Compound  Case  Method  Remark  Result
thermal ALD of ZrSi2 on Si-terminated ZrSi2(021) (axes c < a < b) from Zr(N(CH3)2)3Cp, then SiCl4, then H2  doses: 10 Pa for 2 s then 100 Pa for 10 s then 100 Pa for 10 s, with 5 s purges  a mean-field microkinetic model on r2SCAN+rVV10//rev-vdW-DF2 (worse than guessing on published processes)  this model missed its lab check; the model has no sink for the precursor's carbon, so any that stays limits growth; no growth of ZrSi2, with solid Si3N4 favoured; that may be false, as this functional puts deposition too far uphill  net Si GPC at 400 °C 0.019 atoms/nm²; net Zr GPC at 400 °C -0.0060 atoms/nm²
thermal ALD of TiSi on TiSi(210) with Si termination (lattice axes b < c < a), TiI4 then Si2Cl6 then H2  doses: 10 Pa for 2 s then 100 Pa for 10 s then 100 Pa for 10 s, with 5 s purges  a mean-field microkinetic model on optB88-vdW//rev-vdW-DF2 (worse than guessing on published processes)  this model missed its lab check; some by-products' volatility is assumed; no growth of TiSi; that may be false, as this functional puts deposition too far uphill  net Si GPC at 200 °C 0.00 atoms/nm²; net Ti GPC at 200 °C 0.00 atoms/nm²; net Si GPC at 300 °C 0.00 atoms/nm²; net Ti GPC at 300 °C 0.00 atoms/nm²
thermal ALD of Ti5Si3 on Si/Ti-terminated Ti5Si3(0001) from TiF4, then Si2Cl6, then H2  doses: 10 Pa for 2 s then 100 Pa for 10 s then 100 Pa for 10 s, with 5 s purges  a mean-field microkinetic model on rev-vdW-DF2 (worse than guessing on published processes)  this model missed its lab check; some by-products' volatility is assumed; no growth of Ti5Si3, with solid TiCl3 favoured; that may be false, as this functional puts deposition too far uphill  net Si GPC at 100 °C 0.00 atoms/nm²; net Ti GPC at 100 °C 0.00 atoms/nm²